Simulation summary

Formula & Space group & Case & Method & Energy difference ΔE with respect to the unstrained lattice [meV/atom] & Average in-plane stress (σ$_{xx}$ + σ$_{yy}$)/2 (tensile > 0) [GPa] \\
\hline
half-Heusler ZrNiGe & F$\bar{4}$3m & under biaxial strain of +3% in the (001) plane, other dimensions fixed & PET-OMat-S (machine-learned potential) & 28.00 & 8.051 \\
TiSi3C4 & Amm2 & -1% biaxial strain in the (001) plane & PET-OMat-S (machine-learned potential) & 2.288 & -3.300 \\